Calculated properties

Au2Al2SSe3 (space group C2) / TASK / hole conductivity effective mass (directional harmonic mean): 1.189 m0
ordered Mg0.4Cd0.2Zn0.4Se (space group R3m), +1% biaxial strain in the (0001) plane / r2SCAN meta-GGA / lattice parameter a: 4.186 Å / c lattice constant: 50.69 Å / ρ_calc: 4.448 g/cm³ / average distance from each atom to its closest neighbor: 2.522 Å / shortest Se nearest-neighbour distance: 2.451 Å / longest Se–X distance (X = first-shell neighbor): 2.646 Å
Ge2Si (space group I4_1/amd), -1% biaxial strain in the (110) plane / GFN1-xTB (tight binding) / atomic volume: 23.3 Å3/atom
RuCu3 (space group P-6m2) / HSE06 hybrid DFT (remark: doubtful) / Fermi velocity averaged over the Fermi surface: 6.063 10⁵ m/s